## MgO, substitutional nitrogen on the oxygen site complexed with substitutional gallium on the magnesium site, charge -1, spin 1/2, about C4v symmetry, nucleus: Mg with 6 O at 1.97 to 2.12 Å, 4.46 Å from the atom with the most spin
HSE06 results
remark: this charge is never the stable one
magnesium-25 quadrupole coupling constant eQV_zz/h: -8.46 MHz
quadrupole asymmetry parameter: 0.00
integrated spin magnetization in the atom's Voronoi volume: 0.011 electrons
s-projected spin magnetization within the atom's PAW sphere: 0.004 electrons
PAW-sphere p spin population of the atom: 0.002 electrons
d contribution to the site's PAW-sphere spin magnetisation: 0.001 electrons

## 4H-SiC, substitutional phosphorus on the carbon site complexed with substitutional magnesium on the silicon site, 4H polytype, charge +2, spin 3/2, on the quasi-cubic site of C and the quasi-cubic site of Si, about C3v symmetry, nucleus: Mg with 4 C at 2.09 to 2.36 Å and 1 P at 2.39 Å, part of the defect, 2.09 Å from the atom with the most spin
HSE06 results
magnesium-25 quadrupole coupling constant eQV_zz/h: 1.48 MHz
quadrupole asymmetry parameter: 0.00
integrated spin magnetization in the atom's Voronoi volume: 0.151 electrons
s-projected spin magnetization within the atom's PAW sphere: 0.007 electrons
PAW-sphere p spin population of the atom: 0.041 electrons
d contribution to the site's PAW-sphere spin magnetisation: 0.022 electrons

## α-Al2O3 [R-3c], Mg on Al's site next to Zr on Al's site, charge -1, spin 1/2, about C1 symmetry, nucleus: Mg with 6 O at 1.92 to 2.13 Å, part of the defect, 2.83 Å from the atom with the most spin
r2SCAN on HSE06 geometries results
magnesium-25 quadrupole coupling constant eQV_zz/h: -4.47 MHz
integrated spin magnetization in the atom's Voronoi volume: 0.004 electrons

## monoclinic HfO2 [P21/c], Mg on Hf's site next to interstitial Li, charge 0, spin 1/2, about C1 symmetry, nucleus: Mg with 6 O at 2.01 to 2.27 Å and 1 Li at 2.35 Å, part of the defect, 2.26 Å from the atom with the most spin
r2SCAN on HSE06 geometries results
remark: this charge is never the stable one
magnesium-25 quadrupole coupling constant eQV_zz/h: 6.62 MHz
integrated spin magnetization in the atom's Voronoi volume: -0.004 electrons

## wurtzite GaN [P63mc], Cd on Ga's site next to Mg on Ga's site, charge -1, spin 1/2, about Cs symmetry, nucleus: Mg with 4 N at 2.02 to 2.05 Å, part of the defect, 2.05 Å from the atom with the most spin
r2SCAN on HSE06 geometries results
magnesium-25 quadrupole coupling constant eQV_zz/h: 6.83 MHz
integrated spin magnetization in the atom's Voronoi volume: 0.002 electrons

## monoclinic ZrO2 [P2_1/c, #14], substitutional magnesium on the zirconium site complexed with substitutional carbon on the oxygen site, charge +1, spin 1/2, on the O site with 3 Zr at a mean 2.09 Å, about C1 symmetry, nucleus: Mg with 4 O at 1.95 to 2.05 Å and 1 C at 2.10 Å, part of the defect, 2.1 Å from the atom with the most spin
HSE06 results
remark: this charge is never the stable one; the sign means little, as η is near 1
magnesium-25 quadrupole coupling constant eQV_zz/h: 7.75 MHz
quadrupole asymmetry parameter: 0.91

## cubic diamond (C), substitutional magnesium dopant complexed with a substitutional aluminum dopant, charge +1, spin 1, about C3v symmetry, nucleus: Mg with 6 C at 1.99 to 2.25 Å and 1 Al at 2.12 Å, part of the defect, 1.99 Å from the atom with the most spin
HSE06 results
magnesium-25 quadrupole coupling constant eQV_zz/h: -11.1 MHz
quadrupole asymmetry parameter: 0.00
integrated spin magnetization in the atom's Voronoi volume: 0.100 electrons
s-projected spin magnetization within the atom's PAW sphere: -0.011 electrons
PAW-sphere p spin population of the atom: 0.040 electrons
d contribution to the site's PAW-sphere spin magnetisation: 0.037 electrons

## cubic BN, substitutional magnesium on the boron site, charge 0, spin 1/2, about C3v symmetry, nucleus: Mg with 4 N at 1.82 to 1.87 Å, part of the defect, 1.87 Å from the atom with the most spin
PBEsol on HSE06 geometries results
magnesium-25 quadrupole coupling constant eQV_zz/h: 11.6 MHz
integrated spin magnetization in the atom's Voronoi volume: 0.021 electrons